{"compound": "Ra2ErMoO6", "space_group": "Fm-3m", "method": "PBEsol", "density of states within about 0.2 eV of the Fermi level [states/eV per atom]": 1.015, "spin polarisation near the Fermi level [%]": -87.86, "largest spin moment on one atom [μB]": 2.642}
{"compound": "KRh2P2", "space_group": "I4/mmm", "method": "r2SCAN", "density of states within about 0.2 eV of the Fermi level [states/eV per atom]": 0.293, "Drude plasma energy (mean over directions) [eV]": 3.522, "Drude plasma energy (in the basal plane) [eV]": 4.257, "Drude plasma energy (along c) [eV]": 0.984, "resistivity times mean free path, ρλ (mean over directions) [10⁻¹⁶ Ω m²]": 24.12, "resistivity times mean free path, ρλ (in the basal plane) [10⁻¹⁶ Ω m²]": 16.48}
{"compound": "TiIr3", "space_group": "Pm-3m", "system": "on the lattice of TiNi3", "method": "r2SCAN", "density of states within about 0.2 eV of the Fermi level [states/eV per atom]": 0.449, "mean Fermi velocity [10⁵ m/s]": 6.844, "Drude plasma energy (mean over directions) [eV]": 7.712, "resistivity times mean free path, ρλ (mean over directions) [10⁻¹⁶ Ω m²]": 6.522}
{"compound": "TiTaCu", "space_group": "P4/nmm", "system": "at 6 GPa", "method": "PBEsol", "density of states within about 0.2 eV of the Fermi level [states/eV per atom]": 0.875}